Computed values

crystal  system  method  remark  C44 [GPa]  C55 [GPa]  C66 [GPa]
Pca2₁ ZrO2 with 6.25% La on cation sites, compensated by vacancies on 1.56% of O sites  coherently strained (001) film, +1% biaxial, disorder represented by one Zr30La2O63 quasirandom cell, single ferroelectric domain, 1-axis long, 3-axis parallel to the fluorite-referenced polarization  DFT (LDA)  not checked against measurements  80  75  102
polar orthorhombic (Pca21) Hf0.5Zr0.5O2 with N on 3.12% of the anion sites and compensating vacancies on 1.56% of the O sites  stress-free, one quasi-random Hf16Zr16O61N2 cell, single domain, axis 1 the long one and 3 along the polarization as counted from fluorite  r2SCAN+rVV10  not checked against measurements  87  89  123
polar orthorhombic (Pca21) Hf0.5Zr0.5O2 with La on 6.25% of the cation sites and compensating vacancies on 1.56% of the O sites  (001) film at +1% biaxial strain, one quasi-random Hf15Zr15La2O63 cell, single domain, axis 1 the long one and 3 along the polarization as counted from fluorite  r2SCAN+rVV10  not checked against measurements  85  73  104
o-Hf0.5Zr0.5O2 (Pca2₁, polar)  coherently strained (001) film, -1% biaxial, disorder represented by one Hf16Zr16O64 quasirandom cell, single ferroelectric domain, 1-axis long, 3-axis parallel to the fluorite-referenced polarization  r2SCAN+rVV10  not checked against measurements  96  102  145
Pca2_1 HfO2:(La,Al) with 3.12% La and 3.12% Al on the cation sublattice and 1.56% charge-compensating V_O on the O sublattice  σ = 0, Hf30LaAlO63 SQS (one configuration), monodomain, direction 1 = longest axis, direction 3 = +P defined from the fluorite structure  r2SCAN+rVV10  not checked against measurements  95  91  127
Pca2₁ ZrO2 with 6.25% Gd on cation sites, compensated by vacancies on 1.56% of O sites  coherently strained (001) film, -3% biaxial, disorder represented by one Zr30Gd2O63 quasirandom cell, single ferroelectric domain, 1-axis long, 3-axis parallel to the fluorite-referenced polarization  DFT (r2SCAN)  not checked against measurements  69  82  127
polar orthorhombic (Pca21) HfO2  (101) film at -3% biaxial strain, single domain, axis 1 the long one and 3 along the polarization as counted from fluorite  r2SCAN+rVV10  not checked against measurements  107  110  159
Pca2₁ Hf0.5Zr0.5O2 with 6.25% Y on cation sites, compensated by vacancies on 1.56% of O sites  coherently strained (111) film, 0% biaxial, disorder represented by one Hf15Zr15Y2O63 quasirandom cell, single ferroelectric domain, 1-axis long, 3-axis parallel to the fluorite-referenced polarization  DFT (PBEsol)  not checked against measurements  80  77  112
polar orthorhombic (Pca21) Hf0.5Zr0.5O2 with Ni on 9.38% of the cation sites and compensating vacancies on 4.69% of the O sites  stress-free, one quasi-random Zr15Hf14Ni3O61 cell, single domain, axis 1 the long one and 3 along the polarization as counted from fluorite  r2SCAN+rVV10  not checked against measurements  66  68  90
polar orthorhombic (Pca21) HfO2 with Gd on 6.25% of the cation sites and Ta on 6.25% of the cation sites  stress-free, one quasi-random Hf28Gd2Ta2O64 cell, single domain, axis 1 the long one and 3 along the polarization as counted from fluorite  DFT (LDA)  not checked against measurements  93  97  138
Pca2₁ Hf0.5Zr0.5O2 with 6.25% Ni on cation sites, compensated by vacancies on 3.12% of O sites  σ = 0, Hf15Zr15Ni2O62 SQS (one configuration), monodomain, direction 1 = longest axis, direction 3 = +P defined from the fluorite structure  DFT (PBEsol)  not checked against measurements  72  74  99
Pca2₁ HfO2 with an uncompensated oxygen-vacancy concentration of 3.12% of the O sublattice  (001) film, biaxial misfit strain +2%, Hf32O62 computational cell, one domain, axis 1 longest, P defined relative to fluorite and pointing along axis 3  DFT (LDA)  not checked against measurements  92  90  125
Pca2₁ HfO2 with 6.25% Ca on cation sites, compensated by vacancies on 3.12% of O sites  σ = 0, Hf30Ca2O62 SQS (one configuration), monodomain, direction 1 = longest axis, direction 3 = +P defined from the fluorite structure  DFT (LDA)  not checked against measurements  87  84  117
Pca2₁ HfO2 with 9.38% Zn on cation sites, compensated by vacancies on 4.69% of O sites  σ = 0, Hf29Zn3O61 SQS (one configuration), monodomain, direction 1 = longest axis, direction 3 = +P defined from the fluorite structure  DFT (r2SCAN)  not checked against measurements  70  69  95
polar orthorhombic (Pca21) ZrO2 with Mg on 3.12% of the cation sites and W on 3.12% of the cation sites  stress-free, one quasi-random Zr30MgWO64 cell, single domain, axis 1 the long one and 3 along the polarization as counted from fluorite  DFT (PBEsol)  not checked against measurements  78  79  113
Pca2₁ ZrO2 with 3.12% Mg on cation sites, compensated by vacancies on 1.56% of O sites  coherently strained (111) film, -3% biaxial, disorder represented by one Zr31MgO63 quasirandom cell, single ferroelectric domain, 1-axis long, 3-axis parallel to the fluorite-referenced polarization  DFT (r2SCAN)  not checked against measurements  82  83  118
polar orthorhombic (Pca21) HfO2 with Sc on 12.5% of the cation sites and Ta on 12.5% of the cation sites  σ = 0, Hf24Sc4Ta4O64 SQS (one configuration), monodomain, direction 1 = longest axis, direction 3 = +P defined from the fluorite structure  hybrid DFT (HSE06)  not checked against measurements  96  85  130
polar orthorhombic (Pca21) Hf0.5Zr0.5O2 with Ga on 12.5% of the cation sites and Nb on 12.5% of the cation sites  σ = 0, Hf12Zr12Ga4Nb4O64 SQS (one configuration), monodomain, direction 1 = longest axis, direction 3 = +P defined from the fluorite structure  DFT (PBEsol)  not checked against measurements  69  59  95
Pca2₁ HfO2 with 6.25% Mn on cation sites, compensated by vacancies on 3.12% of O sites  σ = 0, Hf30Mn2O62 SQS (one configuration), monodomain, direction 1 = longest axis, direction 3 = +P defined from the fluorite structure  DFT (PBEsol)  not checked against measurements  78  76  111
Pca2₁ HfO2 with 3.12% Ba on cation sites, compensated by vacancies on 1.56% of O sites  coherently strained (001) film, -2% biaxial, disorder represented by one Hf31BaO63 quasirandom cell, single ferroelectric domain, 1-axis long, 3-axis parallel to the fluorite-referenced polarization  DFT (r2SCAN)  not checked against measurements  98  98  140
Pca2₁ ZrO2 with 3.12% Ca on cation sites, compensated by vacancies on 1.56% of O sites  coherently strained (001) film, -3% biaxial, disorder represented by one Zr31CaO63 quasirandom cell, single ferroelectric domain, 1-axis long, 3-axis parallel to the fluorite-referenced polarization  r2SCAN+rVV10  not checked against measurements  88  95  138
Pca2₁ HfO2 with 18.8% Nd on cation sites, compensated by vacancies on 4.69% of O sites  σ = 0, Hf26Nd6O61 SQS (one configuration), monodomain, direction 1 = longest axis, direction 3 = +P defined from the fluorite structure  DFT (r2SCAN)  not checked against measurements; the polar phase is strongly distorted  75  67  88
o-ZrO2 (Pca2₁, polar)  monodomain (001) film at a biaxial strain of 0%, Voigt axes set with 1 on the long axis and 3 on the polarization vector counted from the fluorite structure  r2SCAN+rVV10  not checked against measurements  88  90  127
polar orthorhombic (Pca21) Hf0.5Zr0.5O2 with Ga on 6.25% of the cation sites and compensating vacancies on 1.56% of the O sites  stress-free, one quasi-random Hf15Zr15Ga2O63 cell, single domain, axis 1 the long one and 3 along the polarization as counted from fluorite  DFT (LDA)  not checked against measurements  73  71  111